First-principles data

Within r²SCAN+D4, Rb4Br3Cl in Im-3m is found to have a bulk modulus B0 of 19 GPa. GaSb was studied in LDA, where its bulk modulus B0 equals 56 GPa. Experimentally, it has a bulk modulus of 55 GPa (cubic).